Task: estimate the r2SCAN on HSE06 geometries result for Ge on Al's site next to N on O's site in alpha-Al2O3 (R-3c) (charge +1, spin 1/2, about C1 symmetry).
Answer: summed spin population Σρ(Al) 0.02 electrons, summed spin population Σρ(Ge) 0.00 electrons, summed spin population Σρ(N) 0.79 electrons and summed spin population Σρ(O) 0.19 electrons